bare W(110) slab, surface W atom (bonded to 10 W, and to F of the adsorbate; 0.1 Å above the adsorbate-free surface's top heavy atom; one of 7 alike) beside the adsorbed product of the step WF5* → WF4* + F* (earlier: WF6 dissociates at its bond to F), coverage 0.88 per nm² by r²SCAN+rVV10 (remark: the product may have lower forms) -> d_min(W–W) 2.70 Å, longest W–W bond length 3.22 Å, bond length between surface W and adsorbate F 2.27 Å